DFT results

| formula | case | theory | remark | result |
|---|---|---|---|---|
| a-InGaZnO (In:Ga:Zn = 2:1:2) with one O atom replaced by N | original O-site coordination: 1 Ga + 2 In at 1.90, 2.04 and 2.11 Å, respectively | HSE06 (relaxed in HSE06) | a learned potential made the glass; not checked against measurements, and a related check on crystals missed; one site in one model | reaction energy of filling the O vacancy (negative if favourable) (from ½N2, charge 0 when empty and -1 when filled, Fermi level at the conduction band minimum) 0.73 eV; reaction energy of filling the O vacancy (negative if favourable) (from ½N2, charge +2 when empty and -1 when filled, Fermi level at the conduction band minimum) 1.00 eV |
| gaseous GaMe2(NEt2) | name: (diethylamido)dimethylgallium | ωB97X-D3(BJ) | - | Hirshfeld charge on the Ga atom 0.50 e; Hirshfeld charge on each methyl ligand -0.16 e; Hirshfeld charge on the diethylamido ligand -0.18 e |